According to r²SCAN+SOC, holes in SbAsTe3 (C2/m) (remark: The undoped crystal's own electrons and holes change the coefficient by 10 μV/K or more up to 10¹⁸ per cm³ at 300 K, up to 10¹⁹ at 600 K and up to 10²⁰ at 900 K, and the second set's often at heavier doping and lower temperature too. Those values, of which some even have their sign reversed, hang on the gap, and on giving electrons and holes the same relaxation time. r2SCAN usually makes a gap too narrow. HSE06 gives these bands a gap of 0.35 eV) has a Seebeck coefficient at 600 K (doping 1e+18 per cm³) of -27 μV/K, a Seebeck coefficient at 600 K (doping 1e+19 per cm³) of 123 μV/K, a Seebeck coefficient at 600 K (doping 1e+20 per cm³) of 192 μV/K and a Seebeck coefficient at 600 K (doping 1e+21 per cm³) of 98 μV/K.